Calculated properties

[DFT-r2SCAN] 3C-silicon carbide, Sc_C center: distance from the Sc atom to its nearest neighbour, C (charge +1) = 2.15 Å, displacement of the Sc atom from the lattice site (charge +1) = 1.33 Å